{"compound": "bare Ru(0001) surface", "system": "reaction HfCp(NMe2)3 → C11H22HfN3* + H* (by C-H scission; HfCp(NMe2)3 = (cyclopentadienyl)tris(dimethylamido)hafnium) at a full inhibitor layer of ethanethiol (bound by EtSH → C2H5S* + ½ H2; 6.3 per nm²), less one molecule per cell,, 1.57 nm² surface unit cell", "method": "r2SCAN+rVV10", "remark": "an unconfirmed saddle; the inhibitors move aside, over an unknown barrier", "Bader charge of the reacting Ru atom at the transition state [e]": -0.03, "Bader charge of the reacting C atom at the transition state [e]": 0.57, "Bader charge of the reacting H atom at the transition state [e]": -0.21}